SrRu2O6 [P-31m] was studied in PBEsol, on the structure from r2SCAN, of the electrons alone, at long wavelengths, where its index of refraction (GGA-PBEsol) equals 4.387 and its birefringence Δn calculated with PBEsol equals 2.711.
Within PBEsol, on the structure from r2SCAN, of the electrons alone, at long wavelengths, LiLa2RuO6 [P21/c] is found to have an index of refraction (GGA-PBEsol) of 2.747 and a birefringence Δn calculated with PBEsol of 0.225.
Within PBEsol, on the structure from r2SCAN+rVV10, of the electrons alone, at long wavelengths, DySbTe3 [R3m, rhombohedral] is found to have an index of refraction (GGA-PBEsol) of 4.316 and a birefringence Δn calculated with PBEsol of 0.794.
LiBC [P63/mmc] was studied in PBEsol, on the structure from HSE06, of the electrons alone, at long wavelengths, where its index of refraction (GGA-PBEsol) equals 3.448 and its birefringence Δn calculated with PBEsol equals 0.527.